First-principles data

Task: estimate the HSE result for stannite Cu2HgGeS4 in I-42m (remark: doubtful: it includes the strain energy of another functional's geometry).
Answer: formation energy per atom -0.41 eV/atom

Task: estimate the TM result for SrAs2Se4 in P1.
Answer: formation energy per atom -0.64 eV/atom

Q: What does PET-OMat-S (machine-learned potential) give for Nb4RuV in #123?
A: The formation energy per atom is -0.10 eV/atom.

Task: estimate the LDA result for thortveitite-type zinc pyrovanadate.
Answer: formation energy per atom -2.26 eV/atom